DFT results

TaW₂Mo, film with its surfaces parallel to the (010) planes, ~11 Å thick, indexed on the ordered crystal's axes by HSE06 -> calculated bandgap 0.00 eV
Sc₂Se₃ [#11], (010) surface, thickness t = 7.6 Å by HSE03 -> calculated bandgap 2.23 eV; vs experiment: bulk Sc2Se3 (Fddd): band gap = 2.13 eV
InSn₃Bi [#11], (010) surface, thickness t = 6.0 Å by HISS+SOC -> calculated bandgap 0.00 eV
IrPd₂Te₆ [#162], (101̄0) surface, thickness t = 18.5 Å by vdW-DF2 -> calculated bandgap 0.00 eV
BaHOCl [Pnma], (010) surface, 11.9 Å film by r²SCAN -> calculated bandgap 5.11 eV
Ca₃AlO [#221] by PBEsol -> calculated bandgap 0.00 eV
Pd₃AuSn, film with its surfaces parallel to the (001) planes, about 9 Å thick, orientation given in the ordered crystal's axes, with indium in place of the outermost tin by HISS -> calculated bandgap 0.00 eV
In₂W₃O₁₂ [#60] by HISS -> calculated bandgap 7.09 eV
TiPSe₄ [#10] by LDA -> calculated bandgap 0.00 eV
Mn₃Rh [#221], (111) surface, thickness t = 10.3 Å by HSE06 -> calculated bandgap 0.00 eV
Cs2CaClI3 [Immm], (010) surface, 12.1 Å film by HSEsol -> calculated bandgap 4.77 eV
Ba₂Al [#189], (101̄0) surface, thickness t = 15.2 Å by HSE06 -> calculated bandgap 0.00 eV
K₄ZnSb₂ [#166], (112̄0) surface, thickness t = 5.9 Å by HSE06 -> calculated bandgap 1.23 eV
Ta₆Al₇ [#166] by HISS -> calculated bandgap 0.00 eV
Mg6S5Te [C222] by r²SCAN -> calculated bandgap 3.12 eV
YRu2 [P63/mmc], (10-10) surface, 9.0 Å film by HSE06 -> calculated bandgap 0.00 eV; vs experiment: bulk YRu2 (C14, P63/mmc): band gap = 0 eV (a metal, no gap)
Ti₂VSe₆ [#12] by HSE03 -> calculated bandgap 0.00 eV
Ag2Al [C2/c], (001) surface, 4.6 Å film by MGGAC -> calculated bandgap 0.00 eV
HfVO₄ [#13], (010) surface, thickness t = 10.2 Å by r²SCAN (remark: doubtful: the gap is so narrow that the bands may be crossed or inverted) -> calculated bandgap 0.14 eV
Co₄NiAl₅ [#123] by HSE06 -> calculated bandgap 0.00 eV
ordered BaSi₀.₂₅Ge₀.₇₅N₂ [#81] by HSE06 -> calculated bandgap 3.62 eV
ordered Ta₀.₅Nb₁.₅C [#26] by PBEsol -> calculated bandgap 0.00 eV
FeCoPt [#107], (110) surface, thickness t = 3.8 Å by HSE06 -> calculated bandgap 0.00 eV
Ir₃PtAl₄ [#123] by HSE06 -> calculated bandgap 0.00 eV